{"compound": "amorphous SiO2 surface with an OH density of 4.1 nm⁻²", "system": "H2O adsorbed on a full inhibitor layer of trimethoxy(phenyl)silane (bound by SiPh(OMe)3 + H* → SiC8H11O2* + CH4O; 2.1 per nm²), lateral cell area: 1.45 nm²", "method": "HSE06-D3(BJ)//r²SCAN+rVV10", "remark": "r2SCAN+rVV10 missed its lab check on layers' densities and losses; one patch of a glass that a learned potential made; the slab has a lower form", "energy of molecular adsorption, with negative values meaning bound [eV]": -0.64}
{"compound": "clean (100) surface of copper", "system": "MoCl5 adsorbed on a full inhibitor layer of aniline (bound by aniline → C6H6N* + ½ H2; 3.9 per nm²), lateral cell area: 1.01 nm²", "method": "optB88-vdW//r²SCAN+rVV10", "remark": "not checked against measurements; it binds more strongly between the inhibitors; the adsorbed precursor is ionized, so this holds only at about one per cell", "energy of molecular adsorption, with negative values meaning bound [eV]": -1.25}
{"compound": "amorphous HfO2 with 6.7 OH per nm²", "system": "tris(cyclopentadienyl)lanthanum adsorbed on a full inhibitor layer of butanethiol (bound by BuSH + OH* → C4H9S* + H2O; 3.3 per nm²), less one molecule per cell,, 1.19 nm² cell", "method": "optB88-vdW//r²SCAN+rVV10", "remark": "not checked against measurements; one patch of a glass that a learned potential made", "energy of molecular adsorption, with negative values meaning bound [eV]": -1.68}
{"compound": "clean TiN(100)", "system": "H2 adsorbed on a full inhibitor layer of 1,3-dimethylimidazol-2-ylidene (bound by IMe → C5H7N2* + ½ H2; 3.4 per nm²), lateral cell area: 1.78 nm²", "method": "r²SCAN+rVV10", "remark": "this method missed its lab check on layers' densities and losses", "energy of molecular adsorption, with negative values meaning bound [eV]": -0.08}